crystal & space group & case & functional & remark & result \\
\hline
In-Zn-O in the amorphous phase (In:Zn at. ratio 1:2) & - & O atom (bonded to 2 In and 2 Zn; 2.61 Å from the defect) at an O vacancy with one H 2.9 Å away (charge -1; as H on metal; the missing O was bonded to 1 In and 3 Zn; the metals nearest to the vacant site are Zn at 1.5 Å, Zn at 1.6 Å, Zn at 1.9 Å, In at 2.7 Å and In at 2.9 Å) & r2SCAN meta-GGA & not checked against measurements; a learned potential made the glass; metals trap two of the electrons, and in HSE06 such forms are almost never as stable as charge +1; without the cell's charged background, about 0.2 eV higher per unit of positive charge; with the core hole its sign may differ & O 1s binding energy shift without final-state effects, relative to the O average in the defect-free film 0.43 eV; O 1s binding energy shift in the initial-state approximation, relative to the same atom without the defect 0.15 eV \\
reaction Ir(CH$_2$CHCH$_2$)(CO)$_3$* + O* → Ir(CO)$_3$* + CH$_2$CH(CH$_2$)O* on Ir(211) precovered with 7.7 O per nm² & - & 1.82 nm² cell & harmonic transition-state theory on r2SCAN+rVV10//rev-vdW-DF2 & the same calculation in rev-vdW-DF2 missed its lab check on clean surfaces' barriers; an adsorbed state may be short-lived; it may split as it lands; an earlier saddle may be higher; may be too fast, as any rise to the separated fragments isn't counted & log₁₀(k$_1$/s⁻¹), forward step, per site with θ = 1 for each adsorbed reactant, T = 200 °C -0.6; log₁₀(k$_1$/s⁻¹), forward step, per site with θ = 1 for each adsorbed reactant, T = 300 °C 1.9; log₁₀(k$_1$/s⁻¹), forward step, per site with θ = 1 for each adsorbed reactant, T = 400 °C 3.6 \\
Ru(0001) surface step CH$_3$CH$_2$I(a) → C$_2$H$_5$(a) + I(a) (1.9 MeCp/nm² preadsorbed) & - & 1.59 nm² cell & rev-vdW-DF2 & this method missed its lab check on clean surfaces' barriers; further bonds break past the saddle & activation energy (E$_a$) relative to the adsorbed reactant state 0.11 eV; reverse activation energy relative to the separately adsorbed products 1.75 eV \\
pristine copper (100) substrate & - & surface Cu atom (bonded to H and 8 Cu; level with the adsorbate-free surface's top heavy atom; one of 4 alike) beside reacted trisilylamine (split into H8NSi3 (on Cu) and H (on Cu)), coverage 0.99 per nm² & r2SCAN ΔSCF on r2SCAN+rVV10 geometries & its lab check passed, but had no case like this; other products may be lower & Cu 2p3/2 BE (vs. E$_F$, one-point calibration to experiment) 932.65 eV; Cu 2p3/2 BE shift from the substrate signal -0.16 eV; initial-state component of the Cu 2p3/2 binding energy shift with respect to the substrate line -0.39 eV; Cu 2p3/2 XPS shift due to final-state effects, measured from the substrate's own peak 0.23 eV \\
SiMe3(OH) adsorbed on bare monoclinic HfO2(-111) & - & coverage 0.76 per nm², reacted: split into SiC3H9O (on Hf) and H (on O), 1 O-H bond opened & HSE06-D3//r2SCAN+rVV10 & not checked against measurements; other products may be lower & ΔE$_{ads}$, reactive, from the gas phase (exothermic < 0) -2.35 eV \\
monoclinic ZrO2 & P21/c & N on O's site, on the O site with 3 Zr neighbours at a mean 2.09 Å, net spin 0 μB at charge +3 and 1 μB at charge +2, in a metastable form at charge +2 & r2SCAN meta-GGA & one charge is never the lowest (negative U); the spin is unsure; a lower electronic state was found; such values missed their lab check & Franck–Condon energy E$_{FC}$ in final charge state +3, from the ground-state geometry of initial charge state +2 1.42 eV \\
the reaction ZrCl4* + AlCl2* → AlCl3* + ZrCl3* on Al-terminated D023-ZrAl3(110) & - & - & harmonic transition-state theory on r2SCAN+rVV10//rev-vdW-DF2 & the same calculation in rev-vdW-DF2 missed its lab check on barriers; close to its periodic image, so may depend on the cell's size & log₁₀(k$_1$/s⁻¹), forward step, per site with θ = 1 for each adsorbed reactant, T = 200 °C 6.2; log₁₀(k$_1$/s⁻¹), forward step, per site with θ = 1 for each adsorbed reactant, T = 300 °C 7.3; log₁₀(k$_1$/s⁻¹), forward step, per site with θ = 1 for each adsorbed reactant, T = 400 °C 8.1; log10(k$_{rev}$/s⁻¹) at 300 °C, per site at unit coverages 11.7 \\
antipolar orthorhombic (Pbca) HfO2 with Y on 12.5% of the cation sites and Mo on 6.25% of the cation sites & - & stress-free, one quasi-random Hf26Y4Mo2O64 cell & DFT-LDA & not checked against measurements & shortest pseudocubic lattice parameter 4.981 Å; intermediate pseudocubic lattice parameter 5.029 Å; longest pseudocubic lattice parameter 5.198 Å \\
Si & - & bismuth on a lattice site neighboring carbon on a lattice site, in its lowest form at each charge & r2SCAN meta-GGA & - & defect relaxation volume for q = 0 -5.9 Å^3; formation energy sensitivity to equibiaxial tensile strain in the (001) plane for the defect with charge 0, ∂E$_{form}$/∂ε 45 meV/%; lowest slope of formation energy vs. tensile strain among defect orientations, uniaxial stress along [110], charge 0 -19 meV/%; strain derivative of the defect formation energy for uniaxial stress along [110] (tensile strain positive), charge state 0, maximum over defect orientations 62 meV/% \\
Al1 N1 & - & substitutional boron on the aluminum site neighboring substitutional sulfur on the nitrogen site, charge -1 & r2SCAN meta-GGA & such values missed their lab check, which had only other elements & ΔE$_B$(Al 2p) w.r.t. perfect bulk (initial-state approx., 1 atom, 2.8 Å from defect center) -0.07 eV; mean Al 2p BE shift vs. defect-free bulk in the initial-state approximation (2 atoms 3.0 Å from the defect centre, lower-valued of 2 groups at this distance) -0.30 eV; initial-state Al 2p core-level shift (CLS, binding-energy scale) from pristine bulk for one atom in the shell 3.0 Å from the defect center, higher in value of the shell's 2 site classes -0.21 eV; mean Al 2p BE shift vs. defect-free bulk in the initial-state approximation (2 atoms 3.3 Å from the defect centre, lower-valued of 2 groups at this distance) -1.04 eV; initial-state Al 2p core-level binding energy shift relative to the pristine crystal, averaged over 2 atoms at 3.3 Å from the defect center (higher value of 2 inequivalent site types at that distance) -0.54 eV; ΔE$_B$(Al 2p) w.r.t. perfect bulk (initial-state approx., 1 atom, 4.7 Å from defect center) -0.61 eV \\
argutite (GeO$_2$) & - & substitutional fluorine on the oxygen site neighboring substitutional silicon on the germanium site, charge +1, C2v symmetry, local vibrational mode: the 2nd highest of 2, in a phonon gap & HSE06 at r2SCAN's lattice & its lab check passed, but had no case like this; may lie within the host's longitudinal optical band & harmonic wavenumber 478 cm⁻¹ \\
reaction Rh(hfac)(CO)2(g) + 5/3 O3(g) → Rh(s) + 5/2 CF2O(g) + 2 CO2(g) + 5/2 CO(g) + HF(g) & - & hfac: hexafluoroacetylacetonate & ωB97M(2) with measured sublimation enthalpies & the same calculation in ωB97M-V missed its lab check & heat of reaction at 298 K (ΔH) -12.90 eV \\